DFT results

* amorphous gallium zinc oxide with an atomic Ga:Zn ratio of 1:1, O atom (bonded to 2 Ga and 2 Zn; 3.91 Å from the defect) at interstitial H (charge -1; as a hydroxyl; nearest metals Zn at 2.3 Å, Zn at 2.5 Å, Zn at 2.6 Å, Zn at 2.6 Å and Ga at 2.8 Å): r²SCAN (remark: such values missed their lab check; a learned potential made the glass; metals trap two of the electrons) quadrupole coupling C_Q of ¹⁷O 3.74 MHz, field-gradient asymmetry η 0.67
* hydroxylated anatase TiO<sub>2</sub>(001) at a terminal OH coverage of 4.7 nm⁻², adsorbed product of the step O-H* + Ti(NEt2)4 → O-Ti(NEt2)3* + HNEt2, coverage 0.78 per nm²: r2SCAN on r2SCAN+rVV10 geometries (remark: the real surface's full reconstruction is left out; the product may have lower forms) shift of the vacuum level by the adsorbate (relative to the adsorbate-free surface) -0.64 eV
* monoclinic HfO2 (P21/c), Sc on Hf's site next to Y on Hf's site, charge -1, spin 1/2, about C1 symmetry, nucleus: Hf with 7 O at 2.02 to 2.21 Å, 2.17 Å from the atom with the most spin: HSE06 (remark: this charge is never the stable one; the isotropic part lacks core polarization) principal ¹⁷⁷Hf hyperfine value (smallest in size) -16.4 MHz, principal ¹⁷⁷Hf hyperfine value (middle in size) -17.2 MHz, principal ¹⁷⁷Hf hyperfine value (largest in size) -19.1 MHz
* diamond-cubic Ge (Fd-3m), C on Ge's site next to S on Ge's site, in its lowest form at each charge: HSE06 change in formation energy at a hydrostatic volume change of -1.5% (charge 0) -128 meV, change in formation energy at a hydrostatic volume change of +1.5% (charge 0) 118 meV, change in formation energy at -2% biaxial strain in the (001) plane in the most favourable orientation (charge 0) -256 meV, change in formation energy at +2% biaxial strain in the (001) plane in the most favourable orientation (charge 0) 175 meV, change in formation energy at -1% strain under uniaxial stress along [110] in the most favourable orientation (charge 0) -126 meV, change in formation energy at +1% strain under uniaxial stress along [110] in the most favourable orientation (charge 0) -21 meV
* amorphous gallium zinc oxide with an atomic Ga:Zn ratio of 1:5, Zn atom (bonded to 4 O; 3.88 Å from the defect) at an O vacancy holding one H (charge +1; as H on metal; the missing O was bonded to 1 Ga and 2 Zn; nearest metals Ga at 1.7 Å, Zn at 1.9 Å, Zn at 2.1 Å, Ga at 3.2 Å and Zn at 3.2 Å): r²SCAN (remark: such values missed their lab check; a learned potential made the glass; the sign means little, as η is near 1) quadrupole coupling C_Q of ⁶⁷Zn 18.0 MHz, field-gradient asymmetry η 0.92
* Ga dangling bond with three N back-bonds and added OH near the Si<sub>3</sub>N<sub>4</sub> interface on the polar faces of Al<sub>0.25</sub>Ga<sub>0.75</sub>N, 0.6 Å into the Al0.25Ga0.75N from interface 1, the metal face, (0001), of Al0.25Ga0.75N against Si3N4: HSE06 (remark: one site in one model; shallow levels aren't counted; a lower structure may be missing; the passivant also bonds to other atoms; the carrier is trapped on other atoms nearby; its depth differs with its charge) stable charge with the Fermi level at the VBM of Al0.25Ga0.75N 2 e, stable charge with the Fermi level at the CBM of Al0.25Ga0.75N 0.00 e
* β-Si3N4 (P63/m), interstitial Rh, charge -3, atom: Si with 4 N at 1.82 to 1.93 Å and 1 Rh at 2.38 Å, 2.4 Å from the defect: r2SCAN ΔSCF (remark: such values missed their lab check; metastable, as the same atoms form a lower defect; the frozen core may make Si's shifts 10 to 20% too large) core-level Si 2p binding-energy shift (relative to the perfect crystal) -2.39 eV, initial-state part of the Si 2p shift (relative to the perfect crystal) -1.80 eV, final-state (screening) part of the Si 2p shift (relative to the perfect crystal) -0.59 eV
* InP, Au<sub>In</sub> center, charge +1, spin 3/2, about Td symmetry, nucleus: P with 4 In at 2.56 to 2.57 Å, 6.42 Å from the atom with the most spin, mean of 12 alike: PBEsol on HSE06 geometries (remark: the ground state is unsure; a mean over unlike nuclei or directions; not a gapped ground state in this method; the isotropic part lacks core polarization; in a test radical the isotropic part was over 25% off the all-electron value) isotropic ³¹P hyperfine coupling a 7.67 MHz, axial ³¹P hyperfine coupling b (A∥ = a + 2b) 4.12 MHz
* orthorhombic Ni<sub>2</sub>Si (Pnma), Fe<sub>Si</sub> center: RPBE on r2SCAN geometries (remark: not checked against measurements) solution energy (against bulk Fe and bulk Si) 1.56 eV
* CH<sub>2</sub>CH<sub>2</sub>OH on the cymene-covered Ru(0001) surface (0.6 cymene nm⁻²), 1.59 nm² cell, cymene: p-cymene: rev-vdW-DF2 shortest bond from adsorbate C to surface Ru 2.16 Å, shortest bond from adsorbate O to surface Ru 2.23 Å, longest C-H bond length within the adsorbate 1.11 Å, C-C bond length within the adsorbate 1.51 Å, C-O bond length within the adsorbate 1.47 Å, O-H bond length within the adsorbate 0.98 Å
* MgZnO<sub>2</sub>:Mo (space group Pmc2₁) with Mo substituting 6.25% of Zn, [Mo_Zn] = 1.3×10²¹ cm⁻³, ordered alloy, periodic array of neutral dopants, at the undoped r2SCAN lattice, site symmetry 1, no spin-orbit coupling: TASK on r2SCAN geometries (remark: not checked against measurements; another form is close in energy, and other methods may prefer it) theoretical mean energy of the lowest majority-spin impurity band in the gap (above the valence band edge) 2.05 eV, theoretical bottom of the lowest majority-spin impurity band in the gap (above the valence band edge) 2.05 eV, theoretical top of the lowest majority-spin impurity band in the gap (above the valence band edge) 2.05 eV, filling of the lowest majority-spin impurity band in the gap 100 %, share on Mo of the lowest majority-spin impurity band in the gap 80 %, share on Mo's neighbors of the lowest majority-spin impurity band in the gap 16 %
* a single Ti adatom on Ta(110) under 1.5% of biaxial tension: r2SCAN+rVV10 (remark: functionals disagree on its spin) distance to the nearest Ta atom (at its lowest site) 2.63 Å, height above the clean surface's outermost atom (at its lowest site) 1.95 Å, Bader charge (at its lowest site) 0.52 e, magnitude of its Hirshfeld spin moment (at its lowest site) 1.60 μB